DFT results

1. scandium hafnium titanium nitride Sc2HfTi3N6 in C2/m: r2SCAN width of hyperbolic range 0.00 eV, mean interband ε2 from 800 to 2500 nm 15
2. Zn-Ga-Sn compound Zn4Ga4Sn in C2/m: r2SCAN width of hyperbolic range 0.00 eV, mean interband ε2 from 800 to 2500 nm 68
3. Y-Pt-Zn compound YPt4Zn8 in I4/mmm: r2SCAN width of hyperbolic range 0.00 eV, mean interband ε2 from 800 to 2500 nm 44
4. Eu-Ag-In compound EuAg5In in Pnma: r2SCAN width of hyperbolic range 0.00 eV, mean interband ε2 from 800 to 2500 nm 50
5. Sc-Zr-Pd compound ScZr2Pd3 in P4/mmm: r2SCAN width of hyperbolic range 0.00 eV, mean interband ε2 from 800 to 2500 nm 30
6. Mg-Ga-Al compound Mg3Ga6Al in Immm: r2SCAN width of hyperbolic range 0.00 eV, mean interband ε2 from 800 to 2500 nm 84
7. Ba-Pd-In compound Ba7Pd2In2 in Cmmm: r2SCAN width of hyperbolic range 0.00 eV, mean interband ε2 from 800 to 2500 nm 21
8. Pd3CuZn12 in P4/mmm: r2SCAN width of hyperbolic range 0.00 eV, mean interband ε2 from 800 to 2500 nm 19
9. Ir-In compound Ir5In3 in Cmmm: r2SCAN width of hyperbolic range 0.00 eV, mean interband ε2 from 800 to 2500 nm 54
10. Na4Pt3 in P6/mmm: r2SCAN width of hyperbolic range 0.35 eV, mean interband ε2 from 800 to 2500 nm 20
11. Y-Pd-Ga compound Y2PdGa2 in P4/mbm: r2SCAN width of hyperbolic range 0.00 eV, mean interband ε2 from 800 to 2500 nm 32
12. Nb-Pt-Au compound Nb2PtAu in Cmmm: r2SCAN width of hyperbolic range 0.00 eV, mean interband ε2 from 800 to 2500 nm 42
13. La-Ag-Zn-Ga compound La2Ag4Zn3Ga in P-4m2: r2SCAN width of hyperbolic range 0.00 eV, mean interband ε2 from 800 to 2500 nm 50
14. Mg-Ag-Al compound Mg2Ag6Al in P4_2/mnm: r2SCAN width of hyperbolic range 0.00 eV, mean interband ε2 from 800 to 2500 nm 46
15. CuAuSb3 in P-6c2: r2SCAN width of hyperbolic range 0.00 eV, mean interband ε2 from 800 to 2500 nm 75
16. SrPd4SbAs2 in P4/mmm: r2SCAN width of hyperbolic range 0.00 eV, mean interband ε2 from 800 to 2500 nm 24
17. Ta-Nb-Mo compound Ta14NbMo in Cmmm: r2SCAN width of hyperbolic range 0.00 eV, mean interband ε2 from 800 to 2500 nm 23
18. La-Ni-Rh-Al compound LaNiRhAl2 in P4/nmm: r2SCAN width of hyperbolic range 0.00 eV, mean interband ε2 from 800 to 2500 nm 43
19. La3Ni4Si2 in C2/m: r2SCAN width of hyperbolic range 0.00 eV, mean interband ε2 from 800 to 2500 nm 37
20. MgCoGe in P4/nmm: r2SCAN width of hyperbolic range 0.00 eV, mean interband ε2 from 800 to 2500 nm 21
21. IrCuZn2 in I4/mmm: r2SCAN width of hyperbolic range 0.00 eV, mean interband ε2 from 800 to 2500 nm 25
22. Pt-Cu-Zn compound PtCuZn2 in P4/mmm: r2SCAN width of hyperbolic range 0.00 eV, mean interband ε2 from 800 to 2500 nm 24
23. Cu-Au-Al compound Cu8AuAl2 in C2/m: r2SCAN width of hyperbolic range 0.00 eV, mean interband ε2 from 800 to 2500 nm 37
24. SrRhAuGa2 in P4/nmm: r2SCAN width of hyperbolic range 0.00 eV, mean interband ε2 from 800 to 2500 nm 33